DFT results

SiC (space group F$\bar{4}$3m), Mg_Si at the Si core of the 30° Shockley partial dislocation, Burgers vector 1/6⟨112⟩, line along ⟨110⟩, glide plane (111), core structure: glide set, with its core atoms paired along the line, one defect per 12.3 Å of line by DFT (r2SCAN) (remark: this method missed its lab check in Si) => defect–dislocation interaction energy, attraction counted as positive, Fermi energy 0.49 eV above the valence band edge 2.67 eV, defect–dislocation interaction energy, attraction counted as positive, Fermi energy 1.72 eV above the valence band edge 0.94 eV
amorphous SiO2 on amorphous InGaZnO4 (model 2), O atom (bonded to 1 Ga at 1.97 Å, 2 Zn at 1.99 to 2.04 Å and 1 In at 2.36 Å; 2.9 Å from the defect's centre; 3.3 Å into the amorphous InGaZnO4 from the interface) at Cu on Ga's site with added H (charge -1; 3.7 Å into the amorphous InGaZnO4 from the interface) in a stack by HSE06 ΔSCF (remark: atoms' shifts narrowly missed their lab check; one small model of the interface; includes a wider rearrangement of the stack; a lower structure may be missing) => O 1s core-level shift relative to the same atom in the defect-free structure 0.23 eV
the reaction SiHCl3* → SiHCl2* + Cl* on Si-terminated tetragonal MoSi2(112) precovered with 3.6 (Cp) per nm², 1.65 nm² cell by harmonic transition-state theory on rev-vdW-DF2 (remark: this method missed its lab check on clean surfaces' barriers; the layer rearranges into a higher form than its reference, and a lower one may exist; the barrier may be too high, as the path starts above the reactants' lowest state; the search may have missed a lower arrangement of the layer; DFT didn't follow the whole path) => log₁₀(k_−1/s⁻¹), reverse step, per site with θ = 1 for each reacting adsorbate, T = 300 °C -2.5
Al(CH3)3Cl adsorbed on Al-terminated D023-ZrAl3(110) by r2SCAN+rVV10//rev-vdW-DF2 (remark: the same calculation in rev-vdW-DF2 missed its lab check) => formation energy ΔE$_f$ with respect to solid aluminum and gaseous CH$_4$, HCl and H$_2$ -0.33 eV